crystal & symmetry & method & interband ε2 (0.5 eV) & interband ε2 (0.75 eV) & interband ε2 (1 eV) & interband ε2 (1.25 eV) & interband ε2 (1.5 eV) & interband ε2 (2 eV) \\
\hline
cubic Ti₂MnIr & Fm3̄m & r2SCAN & 18 & 8.7 & 12 & 21 & 28 & 42 \\